Calculated properties

According to r2SCAN, a (001)-oriented film of LaBiO4 (~10 Å thick, indexed on the ordered crystal's axes) has an E_vac − E_CBM of 4.83 eV. According to r2SCAN, CCdTS (Cu2CdSnS4) (space group Fmm2) has an atomic volume of 21.2 A^3/atom. According to HSE06, La6Pt4CuAuIn6 (space group P-62m) has an atomic volume of 24.1 A^3/atom. According to r2SCAN+rVV10, neutral antisite Ni on the Ti sublattice in Ti2NiZn5 (space group I4/mmm) (periodic cell with 32 atoms) has a DOS within ~0.4 eV of EF of 0.475 states/eV per atom, a spin polarization near the Fermi level of 0.21 %, a total magnetization of the cell of 7.04 Bohr magnetons and a largest on-site spin moment of 0.823 Bohr magnetons.